crystal	symmetry	system	functional	result
rock-salt PuP	-	S replacing P (S_P), 1 of 16 replaced	HSE06	net spin magnetisation per cell 79.68 μ_B; largest atomic spin magnetic moment 4.936 μ_B
BaNiSi	#129	(101) face, 11.1 Å thick film	optB88-vdW	density of states within about 0.2 eV of the Fermi energy 0.710 states/eV per atom
ZrTeSe4	P2/m	sheet, 2 layers	HSE06+D3	calculated energy band gap 1.40 eV
Ba2SiS4	Ama2	Ge substituting for Si, 1 in 4	HSE06	calculated largest spacing between adjacent energy levels near the Fermi level 3.951 eV; calculated HOMO-LUMO energy gap ΔE_HL 3.951 eV